Calculated properties

crystal; space group; theory; remark; result
Mn₃WFe₂B₄; Amm2, orthorhombic; SevenNet-l3i5 (machine-learned potential); -; "arithmetic mean of the Voigt and Reuss shear moduli 103.9 GPa; VRH Young's modulus 274.5 GPa; maximum phonon frequency at Γ (simulation cell) 692.0 cm-1; formation energy referenced to the P4/mbm phases of Mn₂FeB₂ and W₂FeB₂ 10.10 meV/atom; Hill-averaged Poisson ratio 0.321; longitudinal sound speed in the polycrystalline material 6.581 km s⁻¹"
In2Al2Ga2Te5Se; Cm; PET-OMAD-S+D3(BJ) (machine-learned potential); -; "arithmetic mean of the Voigt and Reuss shear moduli 17.71 GPa; VRH Young's modulus 44.53 GPa; maximum phonon frequency at Γ (simulation cell) 345.0 cm-1; formation energy referenced to the Cm phases of In₂Ga₄Te₅Se and In₂Al₄Te₅Se 3.240 meV/atom; Hill-averaged Poisson ratio 0.257"
TaPbSeS; C2/m, monoclinic; MACE-MPA-0 (machine-learned potential); -; "arithmetic mean of the Voigt and Reuss shear moduli 18.31 GPa; VRH Young's modulus 49.94 GPa; maximum phonon frequency at Γ (simulation cell) 330.4 cm-1; formation energy referenced to the P63/mmc phases of TaPbSe₂ and TaPbS₂ 3.684 meV/atom; Hill-averaged Poisson ratio 0.364; longitudinal sound speed in the polycrystalline material 3.123 km s⁻¹"
Pd2Au3CuSn6; C2/m; PET-OMat-S (machine-learned potential); -; "arithmetic mean of the Voigt and Reuss shear moduli 20.74 GPa; VRH Young's modulus 57.30 GPa; Hill-averaged Poisson ratio 0.382; longitudinal sound speed in the polycrystalline material 3.302 km s⁻¹; polycrystalline transverse sound velocity 1.444 km s⁻¹; Debye temperature from elastic constants 173.3 K"
In₃PAs₂; Pm, monoclinic; PET-OMat-S (machine-learned potential); -; "arithmetic mean of the Voigt and Reuss shear moduli 27.51 GPa; VRH Young's modulus 69.96 GPa; Hill-averaged Poisson ratio 0.272; calculated Vickers hardness (empirical relation) 4.154 GPa; longitudinal sound speed in the polycrystalline material 4.151 km s⁻¹; polycrystalline transverse sound velocity 2.325 km s⁻¹"
Ca2PdPtIn12; I4/mmm; PET-OMat-S (machine-learned potential); -; "arithmetic mean of the Voigt and Reuss shear moduli 15.28 GPa; VRH Young's modulus 41.07 GPa; maximum phonon frequency at Γ (simulation cell) 179.4 cm-1; formation energy referenced to the P4/mmm phases of CaPdIn₆ and CaPtIn₆ 1.449 meV/atom; Hill-averaged Poisson ratio 0.344; longitudinal sound speed in the polycrystalline material 3.041 km s⁻¹"
Ta₄Mo; I4/m, tetragonal; EAM (force field); -; "arithmetic mean of the Voigt and Reuss shear moduli 76.43 GPa; VRH Young's modulus 203.9 GPa; C11 307.5 GPa; C12 146.1 GPa; C13 166.2 GPa; C33 270.4 GPa"
In8NAs7; R3; PET-OMat-S (machine-learned potential); -; "arithmetic mean of the Voigt and Reuss shear moduli 24.08 GPa; VRH Young's modulus 62.23 GPa; C11 86.01 GPa; C12 37.65 GPa; C13 32.17 GPa; C33 75.17 GPa"
Ni₃PdAu₃In₂; Cm, monoclinic; MACE-MPA-0 (machine-learned potential); -; "arithmetic mean of the Voigt and Reuss shear moduli 31.59 GPa; VRH Young's modulus 87.56 GPa; maximum phonon frequency at Γ (simulation cell) 166.0 cm-1; formation energy referenced to the C2/m phases of Pd₄Au₃In₂ and Ni₄Au₃In₂ 16.81 meV/atom; Hill-averaged Poisson ratio 0.386; longitudinal sound speed in the polycrystalline material 3.634 km s⁻¹"
TiRuPtSn; Imm2, orthorhombic; MACE-MPA-0 (machine-learned potential); -; "arithmetic mean of the Voigt and Reuss shear moduli 67.83 GPa; VRH Young's modulus 182.5 GPa; C11 264.4 GPa; C12 177.7 GPa; C13 147.8 GPa; C33 298.2 GPa"
PdSnS; P2₁3, cubic; PET-OMAD-S (machine-learned potential); -; "arithmetic mean of the Voigt and Reuss shear moduli 39.57 GPa; VRH Young's modulus 105.5 GPa; C11 181.3 GPa; C12 67.85 GPa; C44 30.98 GPa; Hill-averaged Poisson ratio 0.334"
Y2IrIn; P4/mmm; SevenNet-0 (machine-learned potential); doubtful: it relaxed to a cell whose proportions differ from the given one's by over 8%; "arithmetic mean of the Voigt and Reuss shear moduli 20.65 GPa; VRH Young's modulus 55.06 GPa; C11 84.22 GPa; C12 41.70 GPa; C13 43.00 GPa; C33 71.96 GPa"
ordered Mg₀.₂Zn₀.₈S₀.₆Te₀.₄; R3m, rhombohedral; DFT-PBEsol; -; "arithmetic mean of the Voigt and Reuss shear moduli 21.36 GPa; VRH Young's modulus 57.06 GPa; C11 92.35 GPa; C12 40.65 GPa; C13 34.66 GPa"
KAgO₂; P2/m, monoclinic; DFT-r2SCAN; -; "arithmetic mean of the Voigt and Reuss shear moduli 24.14 GPa; VRH Young's modulus 63.20 GPa; Hill-averaged Poisson ratio 0.309; longitudinal sound speed in the polycrystalline material 4.292 km s⁻¹; polycrystalline transverse sound velocity 2.256 km s⁻¹; Debye temperature from elastic constants 300.2 K"
Ru₂Co₅Cu₅; P3m1, trigonal; PET-OMat-S (machine-learned potential); -; "arithmetic mean of the Voigt and Reuss shear moduli 76.27 GPa; VRH Young's modulus 199.5 GPa; C11 299.0 GPa; C12 135.1 GPa; C13 100.1 GPa; C33 289.4 GPa"
Pd5Zn2Al; I4/mmm; PET-OMat-S (machine-learned potential); -; "arithmetic mean of the Voigt and Reuss shear moduli 49.39 GPa; VRH Young's modulus 133.5 GPa; C11 204.2 GPa; C12 108.7 GPa; C13 136.5 GPa; C33 173.8 GPa"
RbSrCl₂Br; P4/mbm, tetragonal; PET-OMAD-S (machine-learned potential); -; "arithmetic mean of the Voigt and Reuss shear moduli 9.42 GPa; VRH Young's modulus 24.53 GPa; C11 29.72 GPa; C12 19.45 GPa; C13 8.50 GPa; C33 54.62 GPa"
FrCuO₂; Cmcm, orthorhombic; DFT-PBEsol; -; "arithmetic mean of the Voigt and Reuss shear moduli 11.56 GPa; VRH Young's modulus 31.08 GPa; Hill-averaged Poisson ratio 0.344; longitudinal sound speed in the polycrystalline material 2.867 km s⁻¹; polycrystalline transverse sound velocity 1.399 km s⁻¹"
HfTi₂N₂; Immm, orthorhombic; PET-OMAD-S (machine-learned potential); -; "arithmetic mean of the Voigt and Reuss shear moduli 125.5 GPa; VRH Young's modulus 309.4 GPa; Hill-averaged Poisson ratio 0.232; longitudinal sound speed in the polycrystalline material 6.568 km s⁻¹; polycrystalline transverse sound velocity 3.880 km s⁻¹; Debye temperature from elastic constants 558.4 K"
ordered Zr₀.₅Ti₀.₅NiGe; R3m, rhombohedral; MACE-MPA-0 (machine-learned potential); -; "arithmetic mean of the Voigt and Reuss shear moduli 67.47 GPa; VRH Young's modulus 174.8 GPa; C11 235.0 GPa; C12 92.20 GPa; C13 95.06 GPa; C33 247.5 GPa"
RuFeSi; Cmcm, orthorhombic; PET-OMat-S (machine-learned potential); -; "arithmetic mean of the Voigt and Reuss shear moduli 71.90 GPa; VRH Young's modulus 190.5 GPa; Hill-averaged Poisson ratio 0.325"
Na4Al3GaP4H4; Cm; PET-MAD-S 1.6+D3(BJ) (machine-learned potential); -; "arithmetic mean of the Voigt and Reuss shear moduli 31.64 GPa; VRH Young's modulus 76.46 GPa; maximum phonon frequency at Γ (simulation cell) 1662 cm-1; formation energy referenced to the P63mc phases of NaAlPH and NaGaPH 0.809 meV/atom; Hill-averaged Poisson ratio 0.208; longitudinal sound speed in the polycrystalline material 6.133 km s⁻¹"
BaSr₂RhO₅; Immm, orthorhombic; SevenNet-0 (machine-learned potential); -; "arithmetic mean of the Voigt and Reuss shear moduli 40.97 GPa; VRH Young's modulus 108.1 GPa; Hill-averaged Poisson ratio 0.319; longitudinal sound speed in the polycrystalline material 5.142 km s⁻¹; polycrystalline transverse sound velocity 2.651 km s⁻¹; Debye temperature from elastic constants 353.1 K"
TaWAs₂; Amm2, orthorhombic; PET-OMAD-S (machine-learned potential); -; "arithmetic mean of the Voigt and Reuss shear moduli 73.98 GPa; VRH Young's modulus 196.2 GPa; maximum phonon frequency at Γ (simulation cell) 280.8 cm-1; formation energy referenced to the Cmcm phases of WAs and TaAs 11.02 meV/atom; Hill-averaged Poisson ratio 0.326; longitudinal sound speed in the polycrystalline material 4.660 km s⁻¹"
Ba₂SrCaP₂O; Immm, orthorhombic; optB88-vdW; -; "arithmetic mean of the Voigt and Reuss shear moduli 33.48 GPa; VRH Young's modulus 82.78 GPa; formation energy referenced to the I4/mmm phases of Ba₂Sr₂P₂O and Ba₂Ca₂P₂O 11.20 meV/atom; Hill-averaged Poisson ratio 0.236; longitudinal sound speed in the polycrystalline material 4.816 km s⁻¹; polycrystalline transverse sound velocity 2.830 km s⁻¹"
Ta₂Mo₃; R3̄m, rhombohedral; PET-OMat-S (machine-learned potential); -; "arithmetic mean of the Voigt and Reuss shear moduli 88.58 GPa; VRH Young's modulus 235.5 GPa; C11 344.3 GPa; C12 168.5 GPa; C13 183.0 GPa; C33 316.0 GPa"
Ba₂AuO₂F; R3̄m, rhombohedral; DFT-PBEsol; -; "arithmetic mean of the Voigt and Reuss shear moduli 11.00 GPa; VRH Young's modulus 30.63 GPa; C11 79.60 GPa; C12 56.73 GPa; C13 38.59 GPa; C33 43.14 GPa"
Pd₄NiAl₅; P4/mmm, tetragonal; SevenNet-0 (machine-learned potential); -; "arithmetic mean of the Voigt and Reuss shear moduli 21.63 GPa; VRH Young's modulus 61.95 GPa; C11 155.7 GPa; C12 144.9 GPa; C13 151.7 GPa; C33 179.5 GPa"
In₅NP₄; R3m, rhombohedral; PET-MAD-S 1.6+D3(BJ) (machine-learned potential); -; "arithmetic mean of the Voigt and Reuss shear moduli 33.21 GPa; VRH Young's modulus 86.83 GPa; C11 124.4 GPa; C12 52.03 GPa; C13 43.48 GPa; C33 149.8 GPa"
In3Ga3Al2P2As6; C2; PET-OMat-S (machine-learned potential); -; "arithmetic mean of the Voigt and Reuss shear moduli 34.12 GPa; VRH Young's modulus 85.89 GPa; maximum phonon frequency at Γ (simulation cell) 378.0 cm-1; formation energy referenced to the Pmm2 phases of In₃AlPAs₃ and Ga₃AlPAs₃ 6.155 meV/atom; Hill-averaged Poisson ratio 0.258; calculated Vickers hardness (empirical relation) 5.153 GPa"
Mg₃SSe₂; Cc, monoclinic; DFT-PBEsol; -; "arithmetic mean of the Voigt and Reuss shear moduli 16.07 GPa; VRH Young's modulus 43.66 GPa; Hill-averaged Poisson ratio 0.358; longitudinal sound speed in the polycrystalline material 4.987 km s⁻¹; polycrystalline transverse sound velocity 2.344 km s⁻¹"
SrMg₂O₃; Immm, orthorhombic; DFT-r2SCAN; -; "arithmetic mean of the Voigt and Reuss shear moduli 77.47 GPa; VRH Young's modulus 192.6 GPa; Hill-averaged Poisson ratio 0.243; longitudinal sound speed in the polycrystalline material 7.390 km s⁻¹; polycrystalline transverse sound velocity 4.304 km s⁻¹; Debye temperature from elastic constants 617.6 K"